Calculated properties

| formula | symmetry | functional | density of states within about 0.2 eV of the Fermi energy [states/eV per atom] | spin polarization ratio near the Fermi energy [%] | highest spin moment of any atom [μ_B] |
|---|---|---|---|---|---|
| LaNi$_4$Co | Cmmm | BLYP | 1.178 | -64.96 | 1.324 |